Computed values

1. Ag2CdSiSeTe3 (Cm), (010) surface, 4.4 Å film: HISS+SOC electron affinity 3.12 eV